Crystal; Symmetry; Case; Theory; Remark; Biaxial strain coefficient of the formation energy ((001) plane, tensile strain positive) in charge state +1, Fermi energy at the valence-band maximum [meV/%]; Strain coefficient of the formation energy for uniaxial stress along [100], tension positive, charge state q = +1, E_F = VBM [meV/%]
beta-Ga2O3; C2/m; Ti on Ga's site next to Zn on Ga's site, in its lowest form at each charge; hybrid DFT (HSE06); "the supercell may bias an open shell's anisotropy; not checked against measurements"; -119; -54